DFT results

crystal & case & theory & remark & result \\
\hline
Si$_{44}$N$_{62}$H$_{26}$ supercell representing amorphous SiN:H with 20 at% H & reaction Si-H + H2O → Si-OH + H2 of one molecule with one Si-H bond, lowest among the bonds of this kind examined & r²SCAN on r²SCAN+rVV10 geometries & barely checked against measurements; the glass is a bond-switching model; probably about 0.2 eV too low, to judge by coupled cluster on molecules & ΔE‡ (relative to the separated gas molecule and glass) 0.83 eV \\
amorphous phosphosilicate with a 1:8 phosphorus-to-silicon atom ratio (represented by Si$_{32}$P$_{4}$O$_{74}$) & reaction P=O + H2O → P(OH)-OH of one molecule with one P=O bond, lowest among the bonds of this kind examined & rev-vdW-DF2 on r²SCAN+rVV10 geometries & barely checked against measurements; the glass is a bond-switching model; probably about 0.2 eV too low, to judge by coupled cluster on molecules & ΔE‡ (relative to the separated gas molecule and glass) 0.74 eV \\
bare TiN(100) surface & reaction Hf(NMe2)4 → C8H23HfN4* + H* (by C-H scission, on the surface's metal atoms; Hf(NMe2)4 = tetrakis(dimethylamido)hafnium) at a full inhibitor layer of bis(dimethylamino)dimethylsilane (bound by SiMe2(NMe2)2 → SiC4H12N* + C2H6N*; 1.1 per nm²), less one molecule per cell,, lateral cell area: 1.78 nm² & optB88-vdW//r²SCAN+rVV10 & not checked against measurements & E$_{TS}$ − E(separated reactants) -0.41 eV; activation energy from the adsorbed state 2.49 eV; inhibitor-induced shift in transition-state energy (inhibited minus uninhibited surface, each at its best site) 1.37 eV \\
a-SiO$_{2}$ (4.1 OH/nm²) & reaction O-H* + MoOF4 → O-MoOF3* + HF at a full inhibitor layer of acetic acid (bound by AcOH + OH* → C2H3O2* + H2O; 3.4 per nm²), lateral cell area: 1.45 nm² & optB88-vdW//r²SCAN+rVV10 & not checked against measurements; one patch of a glass that a learned potential made; the slab has a lower form & E$_{TS}$ − E(separated reactants) 0.77 eV; activation energy from the adsorbed state 1.86 eV; inhibitor-induced shift in transition-state energy (inhibited minus uninhibited surface, each at its best site) 1.31 eV; reaction energy to the adsorbed products, relative to the separated reactants -0.21 eV; net reaction energy with reactants and products at infinite separation 0.10 eV \\
amorphous Al2O3 with 7.2 OH per nm² & reaction O-H* + MoCl5 → O-MoCl4* + HCl at a full inhibitor layer of butanoic acid (bound by nPrCOOH + OH* → C4H7O2* + H2O; 4.5 per nm²), 1.11 nm² cell & rev-vdW-DF2//r²SCAN+rVV10 & not checked against measurements; from a constrained structure, not a true saddle; one patch of a glass that a learned potential made; the slab has a lower form & E$_{TS}$ − E(separated reactants) 3.48 eV; activation energy from the adsorbed state 4.00 eV; inhibitor-induced shift in transition-state energy (inhibited minus uninhibited surface, each at its best site) 4.49 eV \\
non-crystalline SiCN hydrogenated to 39 at.% H (cell formula Si$_{36}$N$_{22}$C$_{28}$H$_{54}$) & reaction Si-C + HBr → Si-Br + H-C of one molecule with one Si-C bond, for one 1.92 Å Si–C bond selected for low transition-state energy, attacked Si coordinated by 2 N and 2 C, leaving C by 1 H and 3 Si, at 93°, 102° and 146° to the breaking bond & r²SCAN+rVV10 & barely checked against measurements; the glass is a bond-switching model; probably about 0.2 eV too low, to judge by coupled cluster on molecules; the highest of 2 saddles & ΔE‡ (relative to the separated gas molecule and glass) -0.20 eV; energy barrier relative to the most stable pre-reaction complex at the bond 0.32 eV \\
bare Ru(0001) & reaction [CHO2]* + HfCl4 → Cl* + [CHO2]HfCl3* at a full inhibitor layer of HCOOH (bound by HCOOH → CHO2* + ½ H2; 7.6 per nm²), less one molecule per cell,, 1.57 nm² cell & rev-vdW-DF2//r²SCAN+rVV10 & not checked against measurements & E$_{TS}$ − E(separated reactants) -1.32 eV; activation energy from the adsorbed state 0.30 eV; reaction energy to the adsorbed products, relative to the separated reactants -1.33 eV \\
Cu(111) (clean surface) & reaction HfCp(NMe2)3 → Hf(C5H5)(NMe2)2* + NMe2* (HfCp(NMe2)3 = (cyclopentadienyl)tris(dimethylamido)hafnium) at a full inhibitor layer of ethanethiol (bound by EtSH → C2H5S* + ½ H2; 6.1 per nm²), less one molecule per cell,, lateral cell area: 1.48 nm² & r²SCAN+rVV10 & not checked against measurements; a surface atom is drawn up, over an unknown barrier; from a constrained structure, not a true saddle & E$_{TS}$ − E(separated reactants) 2.09 eV; activation energy from the adsorbed state 2.87 eV; inhibitor-induced shift in transition-state energy (inhibited minus uninhibited surface, each at its best site) 2.86 eV \\
Cu$_{2}$O(100) slab with 5.6 bridge-bonded OH per nm² (native Cu oxide model) & reaction O-H* + MoCl5 → O-MoCl4* + HCl at a full inhibitor layer of (dimethylamino)trimethylsilane (bound by SiMe3(NMe2) + H* → SiC3H9* + C2H7N; 2.8 per nm²), lateral cell area: 1.43 nm² & HSE06-D3(BJ)//r²SCAN+rVV10 & not checked against measurements; an unconfirmed saddle & E$_{TS}$ − E(separated reactants) 1.43 eV; inhibitor-induced shift in transition-state energy (inhibited minus uninhibited surface, each at its best site) 3.44 eV \\
a-Ta$_{2}$O$_{5}$ (4.7 OH/nm²) & reaction O-[C5H13O2Si]* + Ru(EtCp)2 → O-Ru(EtCp)* + [C5H13O2Si]EtCp (Ru(EtCp)2 = bis(ethylcyclopentadienyl)ruthenium) at a full inhibitor layer of trimethoxy(propyl)silane (bound by Si(nPr)(OMe)3 + H* → SiC5H13O2* + CH4O; 1.6 per nm²), lateral cell area: 1.27 nm² & r²SCAN+rVV10 & not checked against measurements; a higher saddle may lie on the way; from a constrained structure, not a true saddle; one patch of a glass that a learned potential made; the products lie above the transition state; the slab has a lower form & E$_{TS}$ − E(separated reactants) 3.45 eV \\
a-HfO$_{2}$ (6.7 OH/nm²) & reaction O-H* + MoCl5 → O-MoCl4* + HCl at a full inhibitor layer of 3-hexyne (bound by hexyne + H* → C6H11*; 2.5 per nm²), less one molecule per cell,, lateral cell area: 1.19 nm² & r²SCAN+rVV10 & not checked against measurements; from a constrained structure, not a true saddle; one patch of a glass that a learned potential made; the true top may be higher & E$_{TS}$ − E(separated reactants) -1.41 eV; activation energy from the adsorbed state 0.36 eV; inhibitor-induced shift in transition-state energy (inhibited minus uninhibited surface, each at its best site) 0.54 eV \\
hydroxylated monoclinic ZrO$_{2}$($\bar{1}$11) with 4.5 bridging OH nm⁻² & reaction O-H* + HfCpCl3 → O-Hf(C5H5)Cl2* + HCl (HfCpCl3 = trichloro(cyclopentadienyl)hafnium), lateral cell area: 1.33 nm² & ωB97M-V//r²SCAN+rVV10 & r2SCAN+rVV10 missed its lab check on barriers; a higher saddle may lie on the way; an unconfirmed saddle & E$_{TS}$ − E(separated reactants) -1.54 eV \\
Mo(110) (clean surface) & reaction MoCl5 → MoCl4* + Cl* at a full inhibitor layer of trichloro(propyl)silane (bound by Si(nPr)Cl3 → SiC3H7* + 3 Cl*; 2.0 per nm²), less one molecule per cell,, lateral cell area: 1.54 nm² & rev-vdW-DF2//r²SCAN+rVV10 & not checked against measurements; an unconfirmed saddle; the inhibitors move aside, over an unknown barrier; the reference layer relaxed to a lower form & E$_{TS}$ − E(separated reactants) -4.71 eV \\
hydrogen-terminated 4H-SiC(0001) surface with one H bonded to each topmost Si & reaction RuO4 → RuO3(H)* + O(H)* (in which its Ru-O bond parts, with what it took from the surface in brackets), lateral cell area: 0.98 nm² & HSE06-D3(BJ)//r²SCAN+rVV10 with a ωB97M-V cluster correction & r2SCAN+rVV10 missed its lab check on barriers; on the hexagonally stacked one of this polytype's two terraces & E$_{TS}$ − E(separated reactants) 0.25 eV; max ΔE‡ from a minimum on the path 2.03 eV \\
amorphous Si3N4 with 4.3 NH2 and 4.3 NH per nm² & reaction N-H* + MoO2Cl2 → N-MoO2Cl* + HCl at a full inhibitor layer of acetylacetone (enol) (bound by Hacac + NH2* → C5H7O2* + NH3; 3.4 per nm²), less one molecule per cell,, 1.16 nm² cell & HSE06-D3(BJ)//r²SCAN+rVV10 & not checked against measurements; its edge-sharing tetrahedra may be unusually reactive; one patch of a glass that a learned potential made; the slab has a lower form & E$_{TS}$ − E(separated reactants) 0.11 eV; activation energy from the adsorbed state 1.06 eV; reaction energy to the adsorbed products, relative to the separated reactants -0.10 eV; net reaction energy with reactants and products at infinite separation 0.26 eV \\
W(110) (clean surface) & reaction HfCp(NMe2)3 → Hf(NMe2)3* + C5H5* (HfCp(NMe2)3 = (cyclopentadienyl)tris(dimethylamido)hafnium), lateral cell area: 1.13 nm² & optB88-vdW//r²SCAN+rVV10 & r2SCAN+rVV10 missed its lab check on barriers; a higher saddle may lie on the way; crowded by its periodic images; the saddle may be that of another motion & E$_{TS}$ − E(separated reactants) -2.09 eV \\